With hybrid DFT (HSE06), we obtain for KBeP (P-6m2) a volume of 20.8 Å³ per atom.
With RS-DDH, we obtain for LiTlHfF6 (P312) a theoretical smallest direct gap of 8.900 eV.